Calculated properties

A nearest-neighbor Ca_Zr–Cl_O pair in monoclinic ZrO₂ (charge 0, spin 1/2, on the O site with 3 Zr at a mean 2.09 Å, about C1 symmetry, nucleus: Zr with 7 O at 2.06 to 2.24 Å, 2.22 Å from the atom with the most spin) was studied in PBEsol on HSE06 geometries (remark: this charge is never the stable one; the isotropic part is numerically unsure by about 3 MHz; the isotropic part lacks core polarization), where its a_iso(⁹¹Zr) equals 7.53 MHz.
A nearest-neighbor La_Hf–Y_Hf pair in ordered Hf₀.₅Zr₀.₅O₂ [Pc] (polar orthorhombic phase, Hf and Zr in alternate (001) planes, charge -1, spin 1/2, about C1 symmetry, nucleus: Zr with 7 O at 2.04 to 2.30 Å, 4.04 Å from the atom with the most spin) was studied in PBEsol on HSE06 geometries (remark: this charge is never the stable one; the isotropic part is numerically unsure by about 3 MHz; the isotropic part lacks core polarization), where its a_iso(⁹¹Zr) equals -10.9 MHz.